Calculated properties

With DFT-PBEsol, we obtain for the (11-20) surface of Si2GeSn in R3m (6.1 Å film, hydrogen-capped) an E$_{vac}$ − E$_{VBM}$ of 4.7 eV.
With DFT (LDA), we obtain for a slab model of the (11$\bar{2}$0) surface of Ga$_2$NAs (thickness t ≈ 7 Å (ordered-cell indices)) an E$_{vac}$ − E$_{VBM}$ of 5.2 eV.
Calculations on a two-dimensional structure of Hf$_2$ZrSe$_6$ in C2/m (thickness 1 layer) with PBE+D3(BJ) yield an E$_{vac}$ − E$_{VBM}$ of 5.5 eV.
With DFT-PBEsol, we obtain for the (100) surface of ZnSiO3 in C2/m (11.8 Å film) an E$_{vac}$ − E$_{VBM}$ of 6.4 eV.
Calculations on a (010)-oriented surface of monoclinic lithium zirconium oxide in C2/c (4.5 Å thick film) with DFT-PBE yield an E$_{vac}$ − E$_{VBM}$ of 4.8 eV.
Calculations on a (010)-oriented surface of MgZn$_2$O$_3$ in Imm2 (9.7 Å thick film) with DFT-PBEsol yield an E$_{vac}$ − E$_{VBM}$ of 6.2 eV.
With DFT-PBEsol, we obtain for a (100)-oriented surface of ordered Cd$_{0.5}$Hg$_{0.5}$Te in Pmn2$_1$ (9.2 Å thick film) an E$_{vac}$ − E$_{VBM}$ of 5.2 eV.
In experiments on the (110) surface of InSb (F-43m), the ionisation energy is 4.77 eV (single crystal, (110) face, 300 K, p-type, 5e14 cm-3, photoelectric emission). Calculations on a (110)-oriented surface of InSb (indium monoantimonide) (13.8 Å thick film) with DFT-HSE06 yield an E$_{vac}$ − E$_{VBM}$ of 4.9 eV.
With DFT (LDA), we obtain for a sheet of PtSSe in P21/m (3 layers) an E$_{vac}$ − E$_{VBM}$ of 5.1 eV.
Calculations on Mo substituting for W in a sheet of WTe2 (1 in 12) with DFT-PBE yield an E$_{vac}$ − E$_{VBM}$ of 4.7 eV.
With optB88-vdW, we obtain for a two-dimensional structure of ordered InSe$_{0.5}$S$_{0.5}$ in R3m (thickness 1 layer) (remark: doubtful) an E$_{vac}$ − E$_{VBM}$ of 6.6 eV.
With PBE+D3, we obtain for a (11$\bar{2}$0)-oriented surface of In$_2$NP in P3m1 (5.8 Å thick film) an E$_{vac}$ − E$_{VBM}$ of 5.3 eV.